First-principles data

| Formula | Space group | Case | Theory | Result |
|---|---|---|---|---|
| chalcopyrite MgSiAs₂ | - | - | r2SCAN+rVV10 | V/N 23 A^3/atom |
| orthorhombic NbW₂Mo₃(010) | Cmm2, no. 35 | 9.0 Å thick film | DFT (PBE) | DOS within ~0.2 eV of EF 0.849 states/eV per atom |